DFT results

| formula | symmetry | functional | remark | K_0 [GPa] | observed |
|---|---|---|---|---|---|
| In₄Sr₃Ge₂ | #12 | PET-OMAD-S (machine-learned potential) | - | 39 | - |
| Ga₃PdPt₂Mg₃ | #189 | SevenNet-0 (machine-learned potential) | doubtful: it relaxed to a cell whose proportions differ from the given one's by over 8% | 80 | - |
| Nb₂BaO₆ | #55 | SevenNet-0 (machine-learned potential) | - | 103 | - |
| ordered SrNiSn₀.₅Si₀.₇₅Ge₀.₇₅ | #8 | SevenNet-0 (machine-learned potential) | - | 69 | - |
| CuCoTi₂ | #225 | PBEsol | - | 172 | - |
| AlSb | #216 | PBEsol | - | 54 | bulk modulus 58 GPa (zincblende) |
| ordered K₂Na₀.₅Li₀.₅P | #12 | PET-OMat-S+D3(BJ) (machine-learned potential) | - | 20 | - |
| NaCsSb | #139 | PET-MAD-S 1.6 (machine-learned potential) | - | 13 | - |